Compound & Space group & Case & experiment & Method & Remark & Result \\
\hline
RbNaSe & P4/nmm & - & - & PBEsol & without LO-TO splitting & highest zone-center phonon frequency 195 cm⁻¹ \\
ZnCo$_4$Sc & F$\bar{4}$3m & neutral Zn vacancy, 24-atom simulation cell, with respect to the elemental phases & - & r2SCAN+rVV10 & doubtful: it includes the strain energy of another functional's geometry & formation energy 2.28 eV \\
PtS$_2$ & R$\bar{3}$m & 2D form, 2 monolayers & - & TASK & - & ionization potential 6.26 eV \\
Tl$_3$Sm & Pm$\bar{3}$m & - & formation enthalpy = -37.91 kcal/mol (AuCu3 type, 298 K, DTA) & r2SCAN & - & formation energy -0.35 eV per atom \\
Cu$_5$Rh(10$\bar{1}$0) surface & R32 & 7.6 Å thick film & - & r2SCAN+SOC & - & density of states within about 0.2 eV of the Fermi level 0.478 states/eV per atom \\
CoSrGe$_2$(11$\bar{2}$0) surface & R$\bar{3}$m & 8.0 Å thick film & - & vdW-DF-cx & - & work function 3.22 eV \\
InZr$_3$(10$\bar{1}$0) surface & P6$_3$/mmc & 10.8 Å thick film & - & HSE06 & - & density of states within about 0.2 eV of the Fermi level 0.737 states/eV per atom \\
Al$_6$Ca$_4$O$_{13}$ & I$\bar{4}$3m & Ni dopant on an Al site, 1 in every 12 substituted & - & r2SCAN+rVV10 & - & net spin moment of the cell 3 μB; largest spin moment on one atom 1.974 μB \\
Sc$_4$AsSb$_3$ & Cmmm & Bi dopant on an As site, 1 in every 4 substituted & - & r2SCAN+SOC & doubtful: it includes the strain energy of another functional's geometry & substitution energy 1.40 eV \\
SnZrS$_3$Se & Pmn2$_1$ & neutral Sn self-interstitial, 24-atom simulation cell & - & HSE06+D3(BJ) & - & computed widest gap near the Fermi level 0.214 eV; computed gap between filled and empty levels 0.000 eV \\
Ca$_5$Ge$_3$ & I4/mcm & neutral Ca vacancy (5-fold site), 32-atom simulation cell & - & r2SCAN & - & mean outward shift of the defect site's first shell of neighbours 0.123 Å; largest shift of a host atom 0.553 Å \\
half-Heusler ZrNiGe & F-43m & P substituting for Ge, 1 in 8 & - & r2SCAN+SOC & - & substitution energy -0.21 eV \\
Al$_2$NP & Pmn2$_1$ & - & - & SevenNet-l3i5 (machine-learned potential) & - & volume 14.5 Å³ per atom \\
VAuAg$_2$S$_4$(100) surface & I$\bar{4}$2m & 8.3 Å thick film & - & PBEsol & - & surface energy 0.25 J/m² \\
VB & I4$_1$/amd & - & VB (Cmcm): band gap = 0 eV (metallic, no gap) & HSE06 & - & computed band gap 0.00 eV \\
Pt$_4$Se$_3$S & P$\bar{1}$ & - & - & PET-OMat-S (machine-learned potential) & - & volume 19.6 Å³ per atom \\